Simulation summary

At the DFT-r2SCAN level, thortveitite-type Co2As2O7 shows a maximum local magnetic moment of 2.58 μ_B, a magnetization of 0.00 T and a magnetic energy difference ΔE = E_other − EFM (lowest-energy other order) of -17 meV per magnetic atom.
At the DFT-r2SCAN level, monoclinic Be2CuF6 (C2/c) (remark: the magnetic order is undecided) shows a maximum local magnetic moment of 0.76 μ_B, a magnetization of 0.07 T and a magnetic energy difference ΔE = E_other − EFM (lowest-energy other order) of 0.0 meV per magnetic atom.
At the DFT-r2SCAN level, tetragonal TlCe (P4/mmm) shows a maximum local magnetic moment of 1.29 μ_B, a magnetization of 0.00 T, a Fermi-level spin polarization magnitude of 0.0 % and a magnetic energy difference ΔE = E_other − EFM (lowest-energy other order) of -5 meV per magnetic atom.
At the DFT-r2SCAN level, rhombohedral Re2Cr2Sr3O12 (R3m) shows a maximum local magnetic moment of 2.20 μ_B, a magnetization of 0.20 T, a Fermi-level spin polarization magnitude of 100 % and a magnetic energy difference ΔE = E_other − EFM (lowest-energy other order) of 22.5 meV per magnetic atom.
According to DFT-r2SCAN, monoclinic CrAl2Li3O6 (C2/m) has a maximum local magnetic moment of 2.40 μ_B, a magnetization of 0.00 T and a magnetic energy difference ΔE = E_other − EFM (lowest-energy other order) of -3 meV per magnetic atom.
At the DFT-r2SCAN level, monoclinic MnO(SO4)·H2O (C2) shows a maximum local magnetic moment of 2.09 μ_B, a magnetization of 0.00 T and a magnetic energy difference ΔE = E_other − EFM (lowest-energy other order) of -89 meV per magnetic atom.
According to DFT-r2SCAN, triclinic Mn9O8Cl2 (P1) has a maximum local magnetic moment of 4.04 μ_B, a magnetization of 0.22 T and a magnetic energy difference ΔE = E_other − EFM (lowest-energy other order) of -204 meV per magnetic atom.
According to r2SCAN+U, VWO4 (Cmmm) has a maximum local magnetic moment of 1.55 μ_B, a magnetization of 0.53 T and a magnetic energy difference ΔE = E_other − EFM (lowest-energy other order) of 4.9 meV per magnetic atom.
At the DFT-r2SCAN level, NaMn2As2 (P4mm) shows a maximum local magnetic moment of 3.68 μ_B, a magnetization of 0.00 T, a Fermi-level spin polarization magnitude of 0.0 % and a magnetic energy difference ΔE = E_other − EFM (lowest-energy other order) of -203 meV per magnetic atom.
At the DFT-r2SCAN level, rhombohedral Mn3NiCu2O8 (R-3m) shows a maximum local magnetic moment of 2.67 μ_B, a magnetization of 0.58 T and a magnetic energy difference ΔE = E_other − EFM (lowest-energy other order) of -39 meV per magnetic atom. As measured, CuNi0.5Mn1.5O4 (alloy, spinel) has a saturation moment per atom of 0.45 μB (4.2 K).
According to DFT-r2SCAN, WMnCo2 (Fm-3m) has a maximum local magnetic moment of 3.52 μ_B, a magnetization of 1.54 T, a Fermi-level spin polarization magnitude of 34 % and a magnetic energy difference ΔE = E_other − EFM (lowest-energy other order) of 123.2 meV per magnetic atom.
At the DFT-r2SCAN level, cubic NiCoMnSc (F-43m) shows a maximum local magnetic moment of 3.65 μ_B, a magnetization of 1.07 T, a Fermi-level spin polarization magnitude of 65 % and a magnetic energy difference ΔE = E_other − EFM (lowest-energy other order) of 140.7 meV per magnetic atom.
At the DFT-r2SCAN level, double perovskite IrYBa2O6 shows a maximum local magnetic moment of 0.86 μ_B, a magnetization of 0.16 T, a Fermi-level spin polarization magnitude of 100 % and a magnetic energy difference ΔE = E_other − EFM (lowest-energy other order) of 20 meV per magnetic atom.
According to DFT-r2SCAN, NaNiS2 (R3m) has a maximum local magnetic moment of 0.87 μ_B, a magnetization of 0.17 T, a Fermi-level spin polarization magnitude of 100 % and a magnetic energy difference ΔE = E_other − EFM (lowest-energy other order) of 14 meV per magnetic atom.
According to DFT-r2SCAN, Rb2AgHgF6 (I4/m) has a maximum local magnetic moment of 0.53 μ_B, a magnetization of 0.00 T and a magnetic energy difference ΔE = E_other − EFM (lowest-energy other order) of -3 meV per magnetic atom.
According to DFT-r2SCAN, CaPbEu2Se4 (Pmmm) has a maximum local magnetic moment of 6.84 μ_B, a magnetization of 0.00 T, a Fermi-level spin polarization magnitude of 0.0 % and a magnetic energy difference ΔE = E_other − EFM (lowest-energy other order) of -2 meV per magnetic atom.
According to DFT-r2SCAN, tetragonal Fe2CaSrO5 (P4/mmm) has a maximum local magnetic moment of 3.54 μ_B, a magnetization of 0.00 T and a magnetic energy difference ΔE = E_other − EFM (lowest-energy other order) of -367 meV per magnetic atom.
At the DFT-r2SCAN level, tetragonal Al4Fe8Hf (I4/mmm) shows a maximum local magnetic moment of 2.80 μ_B, a magnetization of 1.26 T, a Fermi-level spin polarization magnitude of 3 % and a magnetic energy difference ΔE = E_other − EFM (lowest-energy other order) of 180.8 meV per magnetic atom.
At the r2SCAN+rVV10 level, triclinic Ta2AgF12 (P-1) (remark: the magnetic order is undecided) shows a maximum local magnetic moment of 0.62 μ_B, a magnetization of 0.06 T and a magnetic energy difference ΔE = E_other − EFM (lowest-energy other order) of 0.0 meV per magnetic atom.
According to DFT-r2SCAN, cubic CoFeTiLu (F-43m) has a maximum local magnetic moment of 1.51 μ_B, a magnetization of 0.00 T and a Fermi-level spin polarization magnitude of 0.0 %.
At the HSE06+D3 level, monoclinic MnLiF4 (P2_1/c) shows a maximum local magnetic moment of 3.24 μ_B, a magnetization of 0.00 T and a magnetic energy difference ΔE = E_other − EFM (lowest-energy other order) of -7 meV per magnetic atom.
At the DFT-r2SCAN level, cubic NiCo3V2Si2 (Pn-3m) shows a maximum local magnetic moment of 1.21 μ_B, a magnetization of 0.58 T, a Fermi-level spin polarization magnitude of 42 % and a magnetic energy difference ΔE = E_other − EFM (lowest-energy other order) of 66 meV per magnetic atom.
At the DFT-r2SCAN level, orthorhombic CoRbO2 (Cmcm) shows a maximum local magnetic moment of 1.57 μ_B, a magnetization of 0.00 T and a magnetic energy difference ΔE = E_other − EFM (lowest-energy other order) of -114 meV per magnetic atom.
According to DFT-r2SCAN, Mn3Co2NiAs3 (Amm2) has a maximum local magnetic moment of 3.71 μ_B, a magnetization of 0.95 T, a Fermi-level spin polarization magnitude of 48 % and a magnetic energy difference ΔE = E_other − EFM (lowest-energy other order) of 14.2 meV per magnetic atom.